First-principles data

compound; space group; case; measured; method; remark; calculated lowest direct bandgap [eV]
InGaPAs (010); Cm; 4.1 Å film; -; DFT (PBE); -; 1.859
B3 aluminium arsenide (110); -; 14.1 Å film; bulk AlAs (zincblende, F-43m): smallest direct gap 3.0 eV; HSE06@PBE; -; 2.084
tin(IV) oxide; P3121; -; SnO2 (tetragonal, P42/mnm): band gap 3.6 eV; r2SCAN meta-GGA; -; 2.355
rock-salt MgS; Fm-3m; (001) surface, 15.7 Å film; -; HSE06@PBE; -; 4.122
Sc2AlN3; I4/mmm; -; -; DFT (PBEsol); doubtful: the gap is so narrow that the bands may be crossed or inverted; 0.270
In4TeSeS2; Pm; -; -; HSE06@PBE; -; 1.067
rock-salt potassium hydride; -; -; -; vdW-DF-C09; -; 3.362
WSeTe; P63mc; free-standing 2D crystal, 2 layers; -; DFT (PBE); -; 0.955
sodium silver cobalt oxide NaAgCo2O4; C2/m; -; -; DFT (PBE); -; 0.576
La2SO6; C2/c; -; band gap 5.3 eV (monoclinic); DFT (PBE); -; 4.929
lead germanide PbGe3; P3m1; (11-20) surface, 4.2 Å film; -; DFT (PBE); -; 0.628
Sn2GeSeTe2; P3m1; -; -; revPBE; -; 0.216
MgO; -; (001) film, about 8 Å thick; -; HSE06@PBE; -; 5.194
Ca3BN3; P4/mmm; (110) surface, 12.5 Å film; -; HSE06@PBE; -; 1.691
calcium cadmium fluoride CaCdF4; P4/mmm; (101) surface, 9.5 Å film; -; PBE0@PBE; -; 7.113
germanium(II) telluride; -; (100)-oriented film, about 12 Å thick; -; HSE06 hybrid DFT; -; 0.743
Ga3Al2P4As (010); Cm; 5.8 Å film; -; DFT (PBEsol); -; 0.670
Mg2CaCl6; C2/m; sheet, 2 layers; -; PBE+D3(BJ); -; 5.454
ordered Sb2Se1.5Te1.5; Pm; free-standing 2D crystal, 1 layer; -; PBE+D3(BJ); -; 0.944
cubic indium monophosphide (110); F-43m; 18.7 Å film; bulk InP (F-43m): band gap 1.34 eV (298 K); DFT (PBEsol); -; 0.922
ordered AlP0.75As0.25 (010); Cm; 9.8 Å film; -; HSE06 hybrid DFT; -; 1.863
lead cadmium telluride PbCdTe2; R-3m; (11-20) surface, 6.6 Å film; -; DFT (PBEsol); doubtful: the gap is so narrow that the bands may be crossed or inverted; 0.177
niobium molybdenum rhenium sulfide NbMoReS6; Cm; free-standing 2D crystal, 2 layers; -; DFT (PBE); -; 1.193
indium monoiodide (001); Cmcm; 7.0 Å film; -; HSE06@PBE; -; 2.639
rock-salt CsCl; Fm-3m; (110) surface, 9.7 Å film; bulk CsCl (Pm-3m): band gap 8.2 eV; DFT (PBEsol); -; 4.357
InGaZnO4; R3m; -; InGaZnO4 (R-3m): band gap 3.5 eV (single crystal); HSE06+D3(BJ); -; 3.001
ZrO2; -; (100) film, about 9 Å thick; -; LAK; -; 3.529
strontium calcium silicide SrCaSi; Pnma; (001) surface, 18.0 Å film; -; DFT (PBE); -; 0.581
Ga5AsSb4; Cm; (010) surface, 8.5 Å film; bulk GaAs0.2Sb0.8 (alloy, F-43m): band gap 0.68 eV (polycrystal, 300 K, optical); DFT (PBEsol); -; 0.791
lithium calcium nitride LiCaN; Pnma; -; -; PBEsol+D3; -; 1.379
ZnS; P42/mnm; (001) surface, 15.2 Å film; bulk ZnS (β, F-43m): band gap 3.6 eV (0 K); HSE06@PBE; -; 3.534
Al2O3; -; (100) film, about 12 Å thick, with In for the outermost Al; -; HSE06@PBE; -; 4.638